{"formula": "Ba3SSe2", "sg": "P-6m2", "xc": "PET-OMat-S+D3(BJ) (machine-learned potential)", "lowest zone-centre optic mode frequency (negative when imaginary) [cm^-1]": 30.98}
{"formula": "trigonal VPtS4", "sg": "P-3m1", "xc": "PBEsol", "density of electronic states g(E) within roughly 0.2 eV on either side of the Fermi level [states/eV per atom]": 0.348, "spin polarisation near the Fermi level [%]": 71.09, "largest atomic spin magnetic moment [μB]": 1.431}
{"formula": "YSc3In3N7", "sg": "R3m", "xc": "PBEsol", "electron band mass [m₀]": 0.44}
{"formula": "cubic Mo6PtAl", "sg": "Pm-3", "case": "+2.25% [111] uniaxial strain", "xc": "PW91", "density of electronic states g(E) within roughly 0.2 eV on either side of the Fermi level [states/eV per atom]": 0.557}